Simulation summary

gaseous GeBr4 by PBE0-D3(BJ) => interatomic distance between the central germanium atom and the bromine atom of the ligand 2.275 Å, q(Ge) of the central atom, IAO 0.75 e, central-atom Ge charge from Bader charge analysis 1.60 e